Computed values

With BEEF-vdW on rev-vdW-DF2 geometries, we obtain for an ordered monolayer of the phosphonic acid C12H27O3P (R-PO(OH)2 → RPO3H* + ½ H2, R = dodecyl) on clean Al(111) single-crystal surface (remark: not checked against measurements; a thicker slab binds a little more weakly; a small difference, which magnifies errors) a differential reaction energy per molecule from 3.63 to 4.15 molecules/nm² (negative = favorable) of -2.9 eV and a differential reaction energy per molecule from 4.15 to 4.84 molecules/nm² (negative = favorable) of -1.2 eV.

Calculations on an ordered monolayer of the thiol C10H5F17S (R-SH → RS* + H*, R = 1H,1H,2H,2H-perfluorodecyl, H* on a surface anion) on bare MgO(100) with rev-vdW-DF2 (remark: not checked against measurements; a small difference, which magnifies errors; at one density or more, protons moved, so the layer isn't quite the equation's product) yield a differential reaction energy per molecule from 2.84 to 3.25 molecules/nm² (negative = favorable) of -0.9 eV and a differential reaction energy per molecule from 3.25 to 3.79 molecules/nm² (negative = favorable) of -1.8 eV.